DFT results

| Compound | Space group | Case | Method | Remark | Theoretical smallest direct gap [eV] | experimental value |
|---|---|---|---|---|---|---|
| zirconium disulphide (ZrS₂) | P2₁/c | (001) plane strained biaxially by -1.2% | GFN1-xTB (tight binding) | - | 0.722 | - |
| strontium aluminum tantalate (Sr₂AlTaO₆) | I4/m | - | HSE06@PBE | - | 5.519 | - |
| cubic lead(II) titanate | - | - | hybrid DFT (HSE06) | - | 2.727 | - |
| O₈P₄Zr₇ | P1̄ | - | HSE06@PBE | - | 1.640 | - |
| Al₅GaSb₆ | Cm | - | HSE06@PBE | - | 1.429 | - |
| Ga3AlSb4 | P3m1 | - | DFT-PBEsol | doubtful: the gap is so narrow that the bands may be crossed or inverted | 0.111 | - |
| Hf2GeO6 | P-3m1 | - | PBE0@PBE | - | 4.464 | - |
| scheelite-type NaO4I | I41/a | -3% biaxial strain in the (001) plane | DFT-PBE | - | 1.898 | - |
| ordered WSe₁.₂₅Te₀.₇₅ | Cm | ε_[001] = -0.75%, uniaxial | PBE+D3(BJ) | - | 0.993 | - |
| hexagonal gallium mononitride | - | (0001) plane strained biaxially by +0.75% | GW (G₀W₀@PBE) | - | 3.017 | unstrained GaN (P63mc): band gap 3.3 eV (0 K, direct) |
| AlB₃N₄ | P3m1 | (112̄0) plane strained biaxially by -2% | DFT-PBEsol | - | 4.882 | - |
| InN₄Sc₂Y | P2/m | (001) plane strained biaxially by +2.25%, remaining dimensions unchanged | LAK | - | 1.415 | - |